First-principles data

* CaMg8Zn4 (space group I4/mmm): r2SCAN enthalpy of formation -0.12 eV per atom
* Hf4Pd15Au (space group P4/mmm): r2SCAN enthalpy of formation -0.75 eV per atom